Computed values

crystal, space group, system, theory, remark, substitution energy [eV]
UFe2P2, "I4/mmm, no. 139", "Co_Fe, 1 of 10 replaced", PET-OMat-S (machine-learned potential), -, 0.08
Mg5ZnGa2, P63/mmc, "Cu substituting for Zn, 1 in 6", r2SCAN, doubtful, -0.26
Cd3Hg3S5Se, "P1, no. 1", "In_Hg (site 1 of 3), 1 of 9 replaced", HSE06, doubtful: it includes the strain energy of another functional's geometry, -0.37
SiO2 (silica), "Cmc2_1, no. 36", "F_O (site 2 of 5), 1 of 16 replaced", r2SCAN, -, 4.03
L12 TaRh3, "Pm-3m, no. 221", "vanadium substituting for tantalum, 1 of 8 replaced", optB88-vdW, doubtful: it includes the strain energy of another functional's geometry, 1.02
In2Al2PSb3, Pm, "Sn substituting for Sb (site 1 of 3), 1 in 12", mBEEF, doubtful: it includes the strain energy of another functional's geometry, 0.76
hexagonal WSi2, P6222, "Y substituting for W, 1 in 9", AM05, doubtful: it includes the strain energy of another functional's geometry, 1.26
Ba2Au7Bi, "P-4m2, no. 115", "Cd_Bi, 1 of 4 replaced", r2SCAN, -, -0.22